Q: What does r²SCAN with HSE06 band edges give for Er on Si's site in 4H-SiC [P63mc] (on the 2a site with 4 C neighbours at a mean 1.88 Å) (remark: this method missed its lab check)?
A: The highest stable charge is 1 e and the lowest stable charge is -1 e.

Task: estimate the r²SCAN with HSE06 band edges result for Mg on the Al site (Mg(Al)) in CuAu-ordered GaAlAs2 [P-4m2, #115] (alloy with an ordered atomic arrangement) (remark: this method missed its lab check).
Answer: highest stable charge 0.00 e and lowest stable charge -1 e